First-principles data

Calculations on neutral interstitial O in Li2SiO3 [No. 36] (48-atom supercell, elemental reference states) with LAK (remark: doubtful: it includes the strain energy of another functional's geometry) yield an E_form of 2.08 eV. With r²SCAN, we obtain for a neutral Si vacancy in A15 Mo3Si (silicon-rich, 32 atoms/cell) (remark: doubtful: it includes the strain energy of another functional's geometry) an E_form of 3.35 eV. With PBEsol, we obtain for the HfTa3(010) surface [No. 65] (7.1 Å thick layer) an average distance from each atom to its closest neighbor of 2.821 Å, a slab thickness d between the centres of the outermost atoms of 4.987 Å and a shortest nearest-neighbor distance of 2.754 Å. With PBE, we obtain for the (110) surface of RbNaClI [P4mm] (9.7 Å film) an ionisation energy of 5.72 eV. With r²SCAN, we obtain for a neutral P vacancy (site 2 of 6) in triclinic RuP4 (30 atoms per supercell) (remark: doubtful) a net spin magnetisation per cell of 1 Bohr magnetons. With PBEsol, we obtain for the (111) surface of diamond cubic Si [Fd-3m] (18.8 Å film, hydrogen-capped) a theoretical E_gap of 0.71 eV. Experiment gives bulk Si (Fd-3m) a band gap of 1.09 eV (pure). With LDA, we obtain for Pb4Hf2TiSnO12 [No. 107] (remark: doubtful: it includes the strain energy of another functional's geometry) a formation enthalpy of -2.49 eV atom⁻¹. With revPBE, we obtain for the MoGeSi(110) surface [No. 107] (6.9 Å thick layer) (remark: doubtful: it includes the strain energy of another functional's geometry) a γ_surf of 1.78 J m-2. With PBE0@PBE, we obtain for KSi3P3 [No. 62] a theoretical E_gap of 2.32 eV. With r²SCAN, we obtain for the ZrTiS4(010) surface [No. 11] (3.7 Å thick layer) an electron affinity (EA) of 4.95 eV. With LDA, we obtain for a two-dimensional (2D) nanosheet of VSSe [No. 186] (2 ML) a net magnetization of 0.21 μB per atom. With LDA, we obtain for the Ni2GeSi(001) surface [No. 11] (11.3 Å thick layer) a vacuum work function of 4.56 eV. With MACE-MPA-0 (machine-learned potential), we obtain for Ba2SrHf2TiO9 [No. 65] a Debye temperature from elastic wave velocities of 504.7 K. Calculations on a neutral Ge vacancy in LaCu2Ge2 [I4/mmm] (25-atom cell) with PBEsol yield an electronic density of states near the Fermi level (within about 0.4 eV) of 0.356 states/eV per atom. Calculations on TiCrSb2 [No. 164] with PET-OMat-S (machine-learned potential) yield an elastic stiffness constant C44 of 82.63 GPa, a Poisson's ratio ν_H in the Hill approximation of 0.274, a speed of sound (longitudinal, polycrystalline) of 4.439 km/s, a transverse wave speed c_T in a polycrystalline solid of 2.477 km/s and a Debye temperature from elastic wave velocities of 296.3 K. With PBEsol, we obtain for Sn3Ge [No. 115] a theoretical E_gap of 0.00 eV.